First-principles data

PBEsol ΔSCF on HSE06 geometries run on a-Al2O3/β-Ga2O3(-201), Al atom (bonded to 4 O at 1.85 to 1.93 Å; 1.7 Å from the defect's centre; 4.1 Å into the amorphous Al2O3 from the interface) at an O vacancy (charge 0; 4.4 Å into the amorphous Al2O3 from the interface) in a stack (remark: atoms' shifts narrowly missed their lab check; one small model of the interface; the glass has partly ordered; the frozen core made Al's shifts 12% off in test molecules) finished: core-level Al 2p binding-energy shift (relative to the same atom without the defect) = -0.55 eV, initial-state part of the Al 2p shift (relative to the same atom without the defect) = 0.26 eV, final-state (screening) part of the Al 2p shift (relative to the same atom without the defect) = -0.81 eV
HSE06 run on orthorhombic Hf0.5Zr0.5O2(100) on amorphous SiO2, added Cl atom (bonded to 1 O at 1.67 Å and 1 Zr at 3.13 Å with an angle of 105°; 0.5 Å into the amorphous SiO2 from the interface) at an O vacancy with added Cl (charge +3; 0.5 Å into the amorphous SiO2 from the interface) in a stack (remark: one small model of the interface; the alloy is an ordered stand-in) finished: intrinsic-atomic-orbital (IAO) charge of Cl (ground state) = 0.39 e
r2SCAN+rVV10//rev-vdW-DF2 run on the reaction HI* → H* + I* on Al-terminated γ-TiAl(110) precovered with 7.3 I per nm², 1.37 nm² cell (remark: the same calculation in rev-vdW-DF2 missed its lab check on clean surfaces' barriers; the layer has a lower arrangement that the search missed; the surface itself rearranges; counts from the reactant's rearranged layer; the search may have missed a lower arrangement of the layer; may include a further rebuilding of the surface; the clean surface's value is doubtful; the slab's lower magnetic state isn't used) finished: energy of the transition state less that on the clean surface, both relative to the gas = 0.40 eV
r2SCAN on r2SCAN+rVV10 geometries run on adsorbate-free Mo(110), C atom (in C14H20HfO; bonded to 3 H and Hf, and to 2 Mo of the surface) of reacted Hf(MeCp)2Me(OMe) (rearranged), at a coverage of 0.65/nm² (remark: other products may be lower) finished: Bader charge of C (ground state) = -0.54 e, Bader charge of C (with the core hole, counting its charge) = -1.22 e, adsorbate's gain of Bader electrons with the core hole (which overstates the charge transfer) = 0.70
DD-PBE0 on HSE06 geometries run on HfZrO4 [Pc], C on O's site next to W on Hf's site, polar orthorhombic phase, Hf and Zr in alternate (001) planes, charge +1, spin 1/2, on the O site with 2 Hf and 1 Zr at a mean 2.11 Å, about C1 symmetry, nucleus: W with 1 C at 1.85 Å and 6 O at 1.99 to 2.28 Å, part of the defect, 1.85 Å from the atom with the most spin (remark: this charge is never the stable one) finished: net spin on the atom (in its Voronoi cell) = 0.190 electrons
r2SCAN on r2SCAN+rVV10 geometries run on silicon-rich hydrogenated amorphous silicon nitride (SiN:H) with 13% H (modelled as Si52N56H16), one N2 molecule, at one cell's lowest site, centred 2.36 Å from the nearest atom of the undisturbed glass, closest contact N to H 2.46 Å (remark: not checked against measurements; the glass is a bond-switching model; for the intact gas, which may also react with the glass) finished: solution energy (from the free gas, negative if bound) = 0.11 eV
HSE06 run on wurtzite AlN [P63mc], V_N–Ca_Al center, energetically preferred configuration in each charge state (remark: not checked against measurements) finished: transition level above valence band (+2/+1) = 1.47 eV, pressure coefficient of the transition level's height above the valence band (+2/+1) = -12 meV/GPa, pressure coefficient of the transition level's depth below the conduction band (+2/+1) = 56 meV/GPa
r2SCAN+rVV10 run on Gd- and F-doped o-HfO2 (Pca2₁), Gd on 12.5% of cation sites and F on 6.25% of anion sites, stress-free, Hf28Gd4O60F4 SQS supercell, one configuration finished: density = 10.118 g/cm³, effective polar phonon frequency = 298 cm-1
r2SCAN+rVV10 run on iPrOH adsorbed on aminated monoclinic HfO2(001), with 3.8 bridging NH2 and 3.8 bridging OH per nm², undissociated, 0.95 molecules/nm² (remark: not checked against measurements; the surface is metastable, as it has a lower form) finished: adsorption energy (negative if bound) = -1.15 eV
LAK on r2SCAN geometries run on non-crystalline In–Ga–Zn oxide with [In]:[Ga]:[Zn] = 2:1:3, O atom (bonded to 1 In, 1 Ga and 2 Zn; 3.04 Å from the defect) at an O vacancy with one H 3.6 Å away (charge -1; as H on metal; the missing O was bonded to 1 In, 2 Ga and 1 Zn; the metals nearest to the vacant site are Ga at 1.3 Å, In at 1.7 Å, Zn at 2.7 Å, Ga at 3.1 Å and Zn at 3.3 Å) (remark: such values missed their lab check; a learned potential made the glass; metals trap two of the electrons, and in HSE06 such forms are almost never as stable as charge +1; the sign means little, as η is near 1) finished: quadrupole coupling C_Q of ¹⁷O = -2.68 MHz
LC-ωPBE-D3(BJ)/SMD//B3LYP-D4 run on aqueous cleavage of the Si-O bond of Si(OH)3-OAs(OH)2 (a cluster model of arsenic-doped oxide) by HF with HCl, explicit solvation by 3 extra waters, 1 molar etchant in preassociated form, associative channel (remark: this method missed its lab check) finished: Gibbs energy barrier at 25 °C (largest rise from the reactants or any minimum reached first) = 46.1 kJ/mol, log10 of the Eyring rate per bond in s⁻¹ (25 °C, 1 mol/L of preassociated etchant) = 4.7
RPBE//rev-vdW-DF2 run on transfer of one hydrogen atom from AlH(CH3)2* to the surface, leaving Al(CH3)2*, on Cl-modified NiAl(110) (Al/Ni-terminated, 7.5 preadsorbed Cl/nm²), 0.94 nm² of surface per periodic cell (remark: the saddle has no imaginary mode on a rigid slab; the saddle is mainly another motion than the bond's breaking) finished: energy of the transition state relative to the gas-phase reactant = -0.33 eV, energy of the transition state less that on the clean surface, both relative to the gas = 0.68 eV
r2SCAN run on amorphous In-Ga-O with In:Ga = 1:5, O atom (bonded to 1 In and 2 Ga; 2.16 Å from the defect) at interstitial H (charge +1; as a hydroxyl; nearest metals Ga at 2.3 Å, In at 2.6 Å, Ga at 2.7 Å, In at 2.9 Å and In at 2.9 Å) (remark: such values missed their lab check; a learned potential made the glass) finished: quadrupole coupling C_Q of ¹⁷O = 4.32 MHz, field-gradient asymmetry η = 0.69
r2SCAN run on β-Ga2O3, Li_i, charge +1, Cs symmetry, atom: the defect's Li, with 4 O and 4 Ga as neighbours finished: single-atom (Einstein) wavenumber (stiffest axis, with all other atoms held) = 804 cm-1, single-atom (Einstein) wavenumber (middle axis, with all other atoms held) = 498 cm-1, single-atom (Einstein) wavenumber (softest axis, with all other atoms held) = 338 cm-1
r2SCAN on r2SCAN+rVV10 geometries run on free-standing Hf0.5Zr0.5O2 slab (parent phase: monoclinic P21/c, orientation: (-111), cation layers: 6), Hf and Zr in alternate planes, with 2 H2O taken up on each face, doped with 1 La for Hf and 1 interstitial H per 44 Å² cell, dopants in the middle layers (remark: not checked against measurements; sensitive to the arrangement of H; its sign can depend on which middle layer the dopants took) finished: change on doping in the vacuum-level step (face with the higher vacuum level before doping minus face with the lower vacuum level before doping) = -0.69 eV
HSE06 run on a Si vacancy near the interface of HfO2 on Si(001), 4.6 Å into the Si from interface 2, the lower (001) face of Si against HfO2, at a site bonded to 4 Si (remark: one site in one model; a nearby site is lower; a lower state of another sort isn't counted; the defect moves or rebonds away from this site; not converged with the cell's size; this method missed its lab check; includes rebonding) finished: vertical level above valence band of Si (charge 0 to -1) = 1.28 eV, relaxation energy after the vertical transition (charge 0 to -1) = 0.36 eV, vertical level above valence band of Si (charge -1 to 0) = 0.44 eV, relaxation energy after the vertical transition (charge -1 to 0) = 0.47 eV, mass-weighted displacement ΔQ between the charge states (0/-1) = 10.6 amu^½ Å
harmonic transition-state theory on optB88-vdW//rev-vdW-DF2 run on reaction Ni(acac)2* → Ni(acac)* + acac* on Ni/Si-terminated NiSi(010) (axes b < a < c), acac: acetylacetonate (remark: the same calculation in rev-vdW-DF2 missed its lab check on barriers; the surface itself rearranges; the barrier may be far too high, as the path may not begin at the reactant's lowest pose) finished: log10 of the forward rate constant in s⁻¹ (200 °C) = 8.9, log10 of the forward rate constant in s⁻¹ (300 °C) = 9.9, log10 of the forward rate constant in s⁻¹ (400 °C) = 10.5, log10 of the backward rate constant in s⁻¹ (300 °C, per site at unit coverages) = 1.5, log10 of the reaction probability per collision from the gas (300 °C) = 0.0
r2SCAN run on added Y atom in a-Ni55W45, seeded in the largest open-volume sites and relaxed, site-averaged (remark: not checked against measurements; a learned potential made the glass) finished: solution energy (against bulk Y) = 0.80 eV
r2SCAN run on In2O3 (amorphous), In atom (bonded to 5 O; 3.18 Å from the defect) at interstitial H (charge -1; as a hydroxyl; nearest metals In at 2.6 Å, In at 2.7 Å, In at 2.9 Å, In at 3.2 Å and In at 3.2 Å) (remark: not checked against measurements; a learned potential made the glass; metals trap two of the electrons, and in HSE06 such forms are almost never as stable as charge +1; includes a lasting rearrangement of the glass; without the cell's charged background, about 0.2 eV higher per unit of positive charge; with the core hole its sign may differ) finished: initial-state In 1s binding-energy shift (relative to its element's mean in the defect-free film) = -0.16 eV, initial-state In 1s binding-energy shift (relative to the same atom without the defect) = 0.28 eV
r2SCAN on HSE06 geometries run on rock-salt MgO, Ge_Mg, charge +1, spin 1/2, about Oh symmetry, nucleus: O with 1 Ge at 2.08 Å and 5 Mg at 2.13 to 2.15 Å, 2.08 Å from the atom with the most spin, mean of 6 alike (remark: this charge is never the stable one; in a test radical the isotropic part was over 25% off the all-electron value) finished: isotropic ¹⁷O hyperfine coupling a = -95.4 MHz, axial ¹⁷O hyperfine coupling b (A∥ = a + 2b) = -15.1 MHz
r2SCAN+rVV10 run on bilayer of BiTeCl (Te-Bi-Cl from the bottom) in AbC BaC stacking, site letters run upward through the stack, cations lowercase and anions uppercase (remark: not checked against measurements) finished: energy relative to AbC AcB stacking = -9.10 meV per unit cell, electrostatic potential step (vacuum above minus below) = -1870.7 mV, electron transfer from the lower layer to the upper = -2.91 ×10¹² cm⁻²
PBEsol ΔSCF on r2SCAN geometries run on 4H-SiC, V_C–Sc_Si center, 4H polytype, charge -1, on the C site with 4 Si at 1.88 to 1.90 Å and the Si site with 4 C at 1.88 to 1.89 Å, atom: Si with 3 C at 1.90 to 1.91 Å, 1.9 Å from the defect (remark: such values missed their lab check; the ground state's spin is unsure; the frozen core may make Si's shifts 10 to 20% too large) finished: core-level Si 2p binding-energy shift (relative to the same site in the perfect crystal) = -1.33 eV, core-level Si 2p binding-energy shift (relative to the mean over Si's sites in the perfect crystal) = -1.31 eV
HSE06-D3(BJ)//r2SCAN+rVV10 with a CCSD(T) cluster correction run on amorphous SiO2 with 4.1 × 10¹⁴ OH groups/cm², reaction O-H* + O-Al(OiPr)2* → (O)2Al(OiPr)* + iPrOH (later ligand exchange; following O-H* + Al(OiPr)3 → O-Al(OiPr)2* + iPrOH; the grafted Al is bonded to one O and one OH of the surface), calculated in a cell of 1.45 square nanometers (remark: not checked against measurements; one patch of a glass that a learned potential made) finished: reaction energy (to the separated products) = 1.68 eV, reaction energy (to the adsorbed products, before desorption) = -0.21 eV, desorption energy of the gaseous product = 1.89 eV
PBEsol run on β-phase Si3N4 (0001) surface with areal densities of 6.0 NH2/nm² and 6.0 NH/nm², band of the N-H stretch of weakly hydrogen-bonded NH bonded to two Si (mixed with the antisymmetric N-H stretch of weakly hydrogen-bonded NH2 bonded to Hf and Si; one mode per cell) at the reacting site after the step N-H* + Hf(NMe2)4 → N-Hf(NMe2)3* + HNMe2, cell covering 1.5 square nanometres (remark: such values missed their lab check in r2SCAN+rVV10; the product may have lower forms) finished: harmonic wavenumber = 3411 cm-1
r2SCAN ΔSCF on r2SCAN+rVV10 geometries run on bare monoclinic ZrO2(-111), O atom (bonded to C, and to Zr of the surface) of intact adsorbed CF3COOH, coverage 0.75 per nm² (remark: not checked against measurements; at best metastable, as a reacted form is lower; a bond of the surface opens) finished: core-level O 1s binding-energy shift (relative to O bonded to C in gaseous CF3COOH) = -3.00 eV, initial-state part of the O 1s shift (relative to O bonded to C in gaseous CF3COOH) = -0.93 eV, final-state (screening) part of the O 1s shift (relative to O bonded to C in gaseous CF3COOH) = -2.07 eV
RPBE//r2SCAN+rVV10 run on clean InP(111)A-2×2, reaction AsH2C(CH3)3(g) → AsHC(CH3)3* + H* (dissociative adsorption; AsHC(CH3)3 goes to the In atom and H to the P atom) at two bonded surface atoms (bare In and bare P), 1.80 nm² cell (remark: r2SCAN+rVV10 missed its lab check on barriers) finished: activation barrier (from the adsorbed state) = 0.90 eV, transition-state energy (relative to the separated reactants) = 0.91 eV, reverse barrier = 1.12 eV
CCSD(T)//ωB97X-D3(BJ) run on the gas-phase dissociative electron attachment e⁻ + Sc(NH2)(OEt)2 → Sc(OEt)2 + NH2⁻ (remark: not checked against measurements) finished: thermochemical threshold energy at 0 K = 3.57 eV
HISS run on single Cl-for-O substitution in an amorphous oxide with cation composition In:Ga:Zn = 1:3:6, O site originally coordinated by four Zn atoms at 1.93, 1.98, 2.00 and 2.11 Å (remark: a learned potential made the glass; not checked against measurements; one site in one model) finished: Fermi level, counted upwards from the conduction band minimum, at which the ion takes two electrons and parts into a neutral O vacancy and a distant ion (charge +1) = 0.29 eV
PBEsol on HSE06 geometries run on alpha-Al2O3, Zn_Al–C_Al center, charge +3, spin 3/2, about C3 symmetry, nucleus: Al with 6 O at 1.81 to 2.03 Å, 1.93 Å from the atom with the most spin, mean of 3 alike (remark: a state with opposed spins is lower; the ground state is unsure; the isotropic part lacks core polarization) finished: isotropic ²⁷Al hyperfine coupling a = -6.17 MHz, axial ²⁷Al hyperfine coupling b (A∥ = a + 2b) = 0.23 MHz
PBEsol at r2SCAN's lattice run on zinc-blende AlAs, H_i–V_As center, charge +2, C3v symmetry, local vibrational mode: the 2nd highest of 3, a bend or wag of H across its bond to Al, 2-fold degenerate finished: harmonic wavenumber (64-site cell, one k-point) = 508 cm-1
optB88-vdW//rev-vdW-DF2 run on the reaction CH3CHCH3* → CH3CHCH2* + H* on Al/Cu-terminated θ-CuAl2(101) (remark: the same calculation in rev-vdW-DF2 missed its lab check) finished: activation barrier from the adsorbed reactant = 1.48 eV
HSE06 on r2SCAN geometries run on OH-bearing amorphous InGaZnO4 in reconstructed form, with HF added at 3.4 per nm², recoil ejection of Zn from the surface, Zn kicked along the outward surface normal, bonded by 3 Zn-O and 1 Zn-F bonds, 1.29 Å beneath the topmost atom, 1.16 nm² supercell, T = 0 K (remark: not checked against measurements; a learned potential made the glass) finished: frozen-atom removal energy (to take neutral Zn far away with every atom frozen) = 8.88 eV